{"formula": "tetragonal Mg2Rh5GaB2", "sg": "P4/mbm", "case": "Zn at the Ga position, 1 in 4", "xc": "r2SCAN", "lattice constant a [Å]": 9.335, "lattice constant c [Å]": 2.909, "mean distance from the doped site to its 8 nearest neighbours [Å]": 2.578, "change in volume per atom [%]": -0.025}
{"formula": "Pd8AuIn2", "sg": "Immm", "case": "(001) surface, 12.0 Å film", "xc": "HSE06", "density of states within about 0.2 eV of the Fermi level [states/eV per atom]": 0.333}
{"formula": "B2 PdAl", "sg": "Pm-3m", "case": "Fe at the Pd position, 1 in 16", "xc": "LDA", "density of states within about 0.4 eV of the Fermi level [states/eV per atom]": 0.378, "net spin moment of the cell [μB]": 0.002, "largest spin moment on one atom [μB]": 0.001}
{"formula": "(010)-oriented monoclinic LaY3S6 surface", "sg": "P21/m", "case": "4.0 Å film", "xc": "HSE06", "ionization potential [eV]": 6.81}
{"formula": "tetragonal CaRh2Ge2", "sg": "P4/nmm", "xc": "r2SCAN", "lattice constant a [Å]": 4.220, "lattice constant c [Å]": 10.01, "density [g/cm³]": 7.292, "mean distance to the nearest neighbour [Å]": 2.609, "shortest distance between two atoms [Å]": 2.448}
{"formula": "monoclinic Pb3S2Se", "sg": "C2/c", "case": "Sb at the Se position, 1 in 6", "xc": "HSE06", "remark": "doubtful", "substitution energy [eV]": 2.16}
{"formula": "rhombohedral Ti3NbC2N2", "sg": "R3m", "xc": "HSE06", "remark": "doubtful: it includes the strain energy of another functional's geometry", "formation energy [eV/atom]": -1.31}
{"formula": "cubic LiZrPdIn", "sg": "F-43m", "case": "Hg at the In position, 1 in 8", "xc": "r2SCAN+rVV10+SOC", "substitution energy [eV]": 0.94}
{"formula": "cubic ZnTa2N4", "sg": "Fd-3m", "case": "S at the N position, 1 in 32", "xc": "PBEsol", "calculated widest gap near the Fermi level [eV]": 0.451, "calculated gap between filled and empty levels [eV]": 0.000}
{"formula": "(11-20)-oriented hexagonal MoRu7 surface", "sg": "P-6m2", "case": "5.4 Å film", "xc": "PBEsol", "surface energy [J/m2]": 3.58}
{"formula": "Ti2Cl3Br3", "sg": "P-62m", "case": "neutral Ti vacancy, 24-atom cell", "xc": "HSE06+D3(BJ)", "calculated gap between filled and empty levels [eV]": 1.328}
{"formula": "Ba2Rh3IrSn4", "sg": "P-4m2", "case": "neutral Rh vacancy (4-fold site), 30-atom cell", "xc": "rev-vdW-DF2", "density of states within about 0.4 eV of the Fermi level [states/eV per atom]": 0.644}
{"formula": "tetragonal Hf5Ru4Zn", "sg": "P4/mmm", "case": "neutral Zn vacancy, 40-atom cell, from the pure elements", "xc": "BEEF-vdW", "remark": "doubtful: it includes the strain energy of another functional's geometry", "formation energy [eV]": 1.57}
{"formula": "(11-20)-oriented hexagonal KTe surface", "sg": "P63/mmc", "case": "8.3 Å film", "xc": "HSE06", "mean distance to the nearest neighbour [Å]": 3.117, "distance between the film's outermost nuclei [Å]": 5.542, "shortest distance between two atoms [Å]": 2.787}
{"formula": "orthorhombic Y4BiTe3", "sg": "Cmmm", "xc": "AM05", "remark": "doubtful: it includes the strain energy of another functional's geometry", "formation energy [eV/atom]": -1.23}
{"formula": "(10-10)-oriented hexagonal MgScCu2 surface", "sg": "P63/mmc", "case": "3.8 Å film", "xc": "r2SCAN", "work function [eV]": 3.38}